{"formula": "RhCu2Al4", "sg": "I4/mmm, no. 139", "xc": "MACE-MPA-0 (machine-learned potential)", "lowest zone-center optical phonon frequency (negative if imaginary) [1/cm]": 51.01}
{"formula": "HgCd3S2Se2", "sg": "Pmm2", "xc": "PBEsol", "lowest zone-center optical phonon frequency (negative if imaginary) [1/cm]": 25.91}
{"formula": "WNb4", "sg": "C2/m", "xc": "PET-OMAD-S (machine-learned potential)", "lowest zone-center optical phonon frequency (negative if imaginary) [1/cm]": 94.25}
{"formula": "Cs2Y2MgZnSe6", "sg": "Amm2, no. 38", "xc": "r²SCAN", "lowest zone-center optical phonon frequency (negative if imaginary) [1/cm]": 35.39, "one-third of the trace of the high-frequency dielectric tensor": 4.694, "long-wavelength refractive index n_∞ averaged over polarisation directions": 2.167}
{"formula": "Sc2HfInC", "sg": "P4/mmm, no. 123", "case": "+1.5% [110] uniaxial strain", "xc": "MACE-MPA-0 (machine-learned potential)", "lowest zone-center optical phonon frequency (negative if imaginary) [1/cm]": 77.61}
{"formula": "Ta2V3Co", "sg": "R-3m", "xc": "r²SCAN", "lowest zone-center optical phonon frequency (negative if imaginary) [1/cm]": 136.2}
{"formula": "MoCu4", "sg": "R-3m, no. 166", "case": "constrained to the MoPd4 lattice", "xc": "r²SCAN", "lowest zone-center optical phonon frequency (negative if imaginary) [1/cm]": 48.12}
{"formula": "CrB-type yttrium monosilicide", "sg": "Cmcm, no. 63", "case": "-4.5% [010] uniaxial strain", "xc": "r²SCAN", "lowest zone-center optical phonon frequency (negative if imaginary) [1/cm]": 156.9}
{"formula": "1T-niobium(IV) telluride", "case": "-0.5% [1-100] uniaxial strain", "xc": "r²SCAN+D3(BJ)", "lowest zone-center optical phonon frequency (negative if imaginary) [1/cm]": 112.3}
{"formula": "RbK3Na2As2", "sg": "P3m1, no. 156", "xc": "r²SCAN", "lowest zone-center optical phonon frequency (negative if imaginary) [1/cm]": 49.06}
{"formula": "Li2O", "sg": "P42/mnm", "xc": "LDA", "lowest zone-center optical phonon frequency (negative if imaginary) [1/cm]": 141.4}
{"formula": "KIrS2", "sg": "R3m, no. 160", "case": "uniaxial [0001] strain of +3%, laterally clamped", "xc": "r²SCAN", "lowest zone-center optical phonon frequency (negative if imaginary) [1/cm]": 95.47}
{"formula": "CaCu2SiSe4", "sg": "I-42m, no. 121", "xc": "r²SCAN+D4", "lowest zone-center optical phonon frequency (negative if imaginary) [1/cm]": 35.99, "one-third of the trace of the high-frequency dielectric tensor": 7.048, "long-wavelength refractive index n_∞ averaged over polarisation directions": 2.655}
{"formula": "γ-CsPbI3", "sg": "Pnma", "case": "-0.8% uniaxial strain along [100]", "xc": "CHGNet 0.3.0+D3(BJ) (machine-learned potential)", "lowest zone-center optical phonon frequency (negative if imaginary) [1/cm]": 13.23}
{"formula": "KPbIrH6", "sg": "P3m1, no. 156", "xc": "r²SCAN", "lowest zone-center optical phonon frequency (negative if imaginary) [1/cm]": 59.47, "one-third of the trace of the high-frequency dielectric tensor": 4.932, "long-wavelength refractive index n_∞ averaged over polarisation directions": 2.221, "n_e − n_o": -0.492}
{"formula": "MgZn4S4Se", "sg": "R3m, no. 160", "case": "+3% (0001) biaxial strain", "xc": "PBEsol", "lowest zone-center optical phonon frequency (negative if imaginary) [1/cm]": 42.33, "one-third of the trace of the high-frequency dielectric tensor": 5.939, "long-wavelength refractive index n_∞ averaged over polarisation directions": 2.437, "n_e − n_o": -0.067}
{"formula": "Mg4TaNbN6", "sg": "Cm", "case": "+2.4% biaxial strain in the (100) plane, other dimensions held", "xc": "PBEsol", "lowest zone-center optical phonon frequency (negative if imaginary) [1/cm]": 150.2, "one-third of the trace of the high-frequency dielectric tensor": 5.523, "long-wavelength refractive index n_∞ averaged over polarisation directions": 2.350}
{"formula": "Mg2ScCu3", "sg": "P4/mmm", "case": "on the lattice of Mg2ScPd3", "xc": "PBEsol", "lowest zone-center optical phonon frequency (negative if imaginary) [1/cm]": 86.44}
{"formula": "ordered Ge0.5Si0.5O2", "sg": "Cmmm, no. 65", "case": "under 9 GPa", "xc": "PBEsol", "lowest zone-center optical phonon frequency (negative if imaginary) [1/cm]": 157.8, "directionally averaged lattice thermal conductivity κ_L at 300 K [W/(m·K)]": 63.83, "isotropic average of the lattice thermal conductivity tensor at 300 K in the absence of isotopic disorder [W/(m·K)]": 67.60}
{"formula": "anatase hafnium(IV) oxide", "xc": "r²SCAN", "lowest zone-center optical phonon frequency (negative if imaginary) [1/cm]": 116.8}
{"formula": "Mg3Ga3Si2TaO14", "sg": "P321, no. 150", "xc": "PBEsol", "lowest zone-center optical phonon frequency (negative if imaginary) [1/cm]": -147.5, "one-third of the trace of the high-frequency dielectric tensor": 3.604, "long-wavelength refractive index n_∞ averaged over polarisation directions": 1.898, "n_e − n_o": 0.095}
{"formula": "ScRhNi2", "sg": "P4/mmm, no. 123", "xc": "LDA", "remark": "doubtful", "lowest zone-center optical phonon frequency (negative if imaginary) [1/cm]": 162.9}
{"formula": "MgHg3S3Te", "sg": "Pmn2_1, no. 31", "case": "constrained to the CdHg3S3Te lattice", "xc": "PET-OMat-S+D3(BJ) (machine-learned potential)", "lowest zone-center optical phonon frequency (negative if imaginary) [1/cm]": 15.43}
{"formula": "MgCd5Te6", "sg": "C222, no. 21", "xc": "r²SCAN", "lowest zone-center optical phonon frequency (negative if imaginary) [1/cm]": 35.50, "one-third of the trace of the high-frequency dielectric tensor": 6.957, "long-wavelength refractive index n_∞ averaged over polarisation directions": 2.638}
{"formula": "K4H2ClBr", "sg": "P2/m, no. 10", "case": "under 4 GPa", "xc": "PBEsol", "lowest zone-center optical phonon frequency (negative if imaginary) [1/cm]": 51.09, "one-third of the trace of the high-frequency dielectric tensor": 2.833, "long-wavelength refractive index n_∞ averaged over polarisation directions": 1.683}
{"formula": "ordered InP0.8Sb0.2", "sg": "I-4m2, no. 119", "xc": "PET-OMat-S (machine-learned potential)", "lowest zone-center optical phonon frequency (negative if imaginary) [1/cm]": 37.43, "directionally averaged lattice thermal conductivity κ_L at 300 K [W/(m·K)]": 11.96, "in-plane (⊥ c) lattice thermal conductivity at 300 K [W/(m·K)]": 14.23, "isotropic average of the lattice thermal conductivity tensor at 300 K in the absence of isotopic disorder [W/(m·K)]": 12.00}
{"formula": "Ba6InGaO10", "sg": "I-42m, no. 121", "case": "(001)-plane biaxial strain: +3%, cell clamped out of plane", "xc": "CHGNet 0.3.0 (machine-learned potential)", "lowest zone-center optical phonon frequency (negative if imaginary) [1/cm]": -92.29}
{"formula": "BaSrCu2S2F2", "sg": "P4mm", "xc": "r²SCAN", "lowest zone-center optical phonon frequency (negative if imaginary) [1/cm]": 57.50, "one-third of the trace of the high-frequency dielectric tensor": 5.008, "long-wavelength refractive index n_∞ averaged over polarisation directions": 2.238, "n_e − n_o": -0.345}
{"formula": "Mo3N", "sg": "P-6m2, no. 187", "xc": "PBEsol", "lowest zone-center optical phonon frequency (negative if imaginary) [1/cm]": 49.65}
{"formula": "fluorite-type PtSn2", "case": "+1% (111) biaxial strain", "xc": "r²SCAN", "lowest zone-center optical phonon frequency (negative if imaginary) [1/cm]": 121.8}
{"formula": "MgIrCuGa", "sg": "F-43m, no. 216", "xc": "BLYP", "lowest zone-center optical phonon frequency (negative if imaginary) [1/cm]": 90.65}
{"formula": "In3BP3Sb", "sg": "Amm2, no. 38", "xc": "HSE06", "lowest zone-center optical phonon frequency (negative if imaginary) [1/cm]": 56.73}